Computed values

compound; system; functional; distance from the As atom to its nearest neighbour, Ru (charge +1) [Å]; displacement of the As atom from the lattice site (charge +1) [Å]; distance from the As atom to its nearest neighbour, Ru (charge 0) [Å]; displacement of the As atom from the lattice site (charge 0) [Å]
FeSi-type ruthenium monosilicide; substitutional As impurity at the Si site; HSE06; 2.38; 0.00; 2.37; 0.01